{"formula": "a-InZnO (In:Zn = 1:5)", "case": "O atom (neighbours Zn at 1.93 Å (which has 4 O), Zn at 2.00 Å (4 O), In at 2.10 Å (5 O), Zn at 2.16 Å (5 O); 2.53 Å from the defect) at an O vacancy (charge +2; the missing O was bonded to 3 In and 2 Zn; nearest metals In at 2.5 Å, In at 2.5 Å, Zn at 2.5 Å, In at 2.6 Å and Zn at 2.7 Å)", "xc": "LAK ΔSCF on r2SCAN geometries", "remark": "not checked against measurements; a learned potential made the glass; without the cell's charged background, about 0.2 eV higher per unit of positive charge", "O 1s chemical shift in binding energy, referenced to the average of all O sites in the defect-free film [eV]": 0.26}
{"formula": "non-crystalline In–Ga–Zn oxide with [In]:[Ga]:[Zn] = 2:2:1", "case": "O atom (of a hydroxyl; neighbours Ga at 1.82 Å (which has 4 O), In at 2.13 Å (6 O); H at 1.010 Å; 1.01 Å from the defect) at interstitial H (charge +1; as a hydroxyl; nearest metals Ga at 2.3 Å, Ga at 2.3 Å, Zn at 2.4 Å, Zn at 2.5 Å and In at 2.6 Å)", "xc": "r2SCAN ΔSCF", "remark": "a learned potential made the glass; includes a lasting rearrangement of the glass; without the cell's charged background, about 0.2 eV higher per unit of positive charge", "O 1s chemical shift in binding energy, referenced to the average of all O sites in the defect-free film [eV]": 0.99}
{"formula": "amorphous InGaZnO4 (cooled at 270 K/ps)", "case": "O atom (of a hydroxyl; neighbours Zn at 2.03 Å (which has 4 O), In at 2.21 Å (6 O), In at 2.62 Å (6 O); H at 0.978 Å; 0.98 Å from the defect) at an O vacancy holding two H (charge +2; as one H on metal and a hydroxyl; the missing O was bonded to 1 In, 1 Ga and 2 Zn; nearest metals Ga at 1.8 Å, Zn at 2.1 Å, In at 2.3 Å, Zn at 2.5 Å and Zn at 3.3 Å)", "xc": "LAK ΔSCF on r2SCAN geometries", "remark": "a learned potential made the glass; without the cell's charged background, about 0.2 eV higher per unit of positive charge", "O 1s chemical shift in binding energy, referenced to the average of all O sites in the defect-free film [eV]": 0.93}
{"formula": "TiN(001)/m-HfO2(010)/TiN(001) stack", "case": "O atom (bonded to 2 Hf at 1.97 to 2.10 Å and 1 Ti at 2.08 Å; 3.0 Å from the defect's centre; 2.0 Å into the monoclinic HfO2(010) from the electrode's outer plane) at interstitial F (2.0 Å into the monoclinic HfO2(010) from the electrode's outer plane) in a stack", "xc": "LAK ΔSCF on r2SCAN geometries", "remark": "atoms' shifts narrowly missed their lab check; one small model of the interface; the stack has a lower, rebuilt form; includes a wider rearrangement of the stack; atoms move off their sites", "O 1s binding energy shift with respect to the same atom without the defect [eV]": -0.75}
{"formula": "zircon-type HfSiO4", "case": "vacancy on the Hf sublattice (V_Hf), charge -2, atom: O with 1 O at 1.49 Å, 1 Si at 1.71 Å and 1 Hf at 2.35 Å, 2.3 Å from the defect", "xc": "r2SCAN ΔSCF", "remark": "such values missed their lab check; less sure, as charge may have moved towards the hole", "change in oxygen 1s binding energy from its perfect-crystal value [eV]": 1.77, "final-state term of the O 1s CLS (referenced to the defect-free bulk) [eV]": -0.28}
{"formula": "HfO2/SiO2 (both amorphous) between (001)-oriented TiN electrodes with O added at an areal density of 1.7 nm⁻²", "case": "O atom (bonded to 2 Hf at 2.03 to 2.13 Å and 1 Ti at 2.08 Å; 2.8 Å from the defect's centre; 2.1 Å into the amorphous HfO2 from the electrode's outer plane) at an O vacancy (2.1 Å into the amorphous HfO2 from the electrode's outer plane) in a stack", "xc": "LAK ΔSCF on r2SCAN geometries", "remark": "atoms' shifts narrowly missed their lab check; one small model of the interface; includes a wider rearrangement of the stack; atoms move off their sites; the shift's zero is unsure by a few tenths of an eV", "O 1s binding energy shift with respect to the average in defect-free amorphous HfO2 at 3–5.5 Å from the metal [eV]": -0.87}
{"formula": "amorphous ZrO2/amorphous Al2O3 heterostructure", "case": "O atom (bonded to 3 Al at 1.81 to 1.83 Å; 2.4 Å from the defect's centre; 3.9 Å into the amorphous Al2O3 from the interface) at an O vacancy (charge 0; 5.2 Å into the amorphous Al2O3 from the interface) in a stack", "xc": "HSE06 ΔSCF", "remark": "atoms' shifts narrowly missed their lab check; one small model of the interface", "O 1s binding energy shift with respect to the same atom without the defect [eV]": 0.23}
{"formula": "bixbyite Y2O3", "case": "Ge substitutional on Y (Ge_Y), charge -1, on the Y site with 6 O at 2.28 Å, atom: O with 3 Y at 2.15 to 2.26 Å, 2.9 Å from the defect", "xc": "PBEsol ΔSCF on r2SCAN geometries", "remark": "such values missed their lab check", "change in oxygen 1s binding energy from its perfect-crystal value [eV]": -0.97}
{"formula": "amorphous SiO2 between Pt(111) electrodes", "case": "O atom (bonded to 1 Si at 1.62 Å and 2 Pt at 2.15 to 2.23 Å; 1.7 Å into the amorphous SiO2 from the electrode's outer plane) in a stack", "xc": "PBEsol ΔSCF on r2SCAN geometries", "remark": "atoms' shifts narrowly missed their lab check; one small model of the interface; the stack has a lower, rebuilt form; the shift's zero is unsure by a few tenths of an eV", "O 1s BE shift (reference: mean peak position in amorphous SiO2, 3–5.5 Å from the metal) [eV]": -2.02, "initial-state O 1s binding-energy shift, referenced to the average in the a-SiO2 at 3–5.5 Å from the metal [eV]": 0.44, "final-state term of ΔE_B(O 1s) relative to the mean line 3–5.5 Å from the metal in a-SiO2 [eV]": -2.46}
{"formula": "clean C54-TiSi2(001) slab", "case": "O atom (in OH; bonded to H, and to Ti of the surface; accepting an H bond from O) of reacted H2O2 (split into OH (on Ti) and OH (on Si and Ti)), adsorbed at an areal density of 0.64/nm²", "xc": "r2SCAN ΔSCF on r2SCAN+rVV10 geometries", "remark": "not checked against measurements; the thin slab distorts; the surface is metastable, as it has a lower form; other products may be lower", "O 1s core-level shift relative to O bonded to H and O in gas-phase H2O2 (adsorbate-free surface's work function added) [eV]": -5.76, "initial-state part of the O 1s shift (relative to O bonded to H and O in gaseous H2O2, after adding the adsorbate-free surface's work function) [eV]": -1.95, "final-state (screening) part of the O 1s shift (relative to O bonded to H and O in gaseous H2O2, after adding the adsorbate-free surface's work function) [eV]": -3.81}
{"formula": "bare Ir(111)", "case": "O atom (bonded to C; O-C 1.14 Å; one of 3 alike) of intact adsorbed Mo(CO)6, coverage 0.98 per nm²", "xc": "PBEsol ΔSCF on r2SCAN+rVV10 geometries", "remark": "not checked against measurements; at best metastable, as a reacted form is lower; a charge-transfer final state, so the main line may lie higher", "shift in oxygen 1s binding energy, referred to the vacuum level by adding the adsorbate-free surface's work function, from that of oxygen bonded to carbon in molybdenum hexacarbonyl vapor [eV]": -1.94}
{"formula": "silanol-terminated SiO2 (α-cristobalite, (101) face) with 4.9 single ≡Si–OH sites per nm²", "case": "O atom (in H3O3Si; bonded to 2 O) of the adsorbed product of the step O-SiH3* + O3 → O-SiH2(OOOH)* (earlier: SiH3(NiPr2) binds at O-H and loses NiPr2 as HNiPr2), adsorbed at an areal density of 0.61/nm²", "xc": "r2SCAN ΔSCF on r2SCAN+rVV10 geometries", "remark": "not checked against measurements; the product may have lower forms; less sure, as electrons probably drifted into a level that the hole pulls down", "core-level O 1s binding-energy shift (relative to O bonded to 2 O in gaseous O3) [eV]": -6.24, "final-state (screening) part of the O 1s shift (relative to O bonded to 2 O in gaseous O3) [eV]": -1.85}